With RPBE//rev-vdW-DF2, we obtain for AlH2(MeCp) adsorbed on Al-terminated D023-ZrAl3(110) (remark: the same calculation in rev-vdW-DF2 missed its lab check) an adsorption energy (negative if bound) of -1.55 eV and a formation energy (against Al(s), CH4(g) and H2(g)) of 6.30 eV.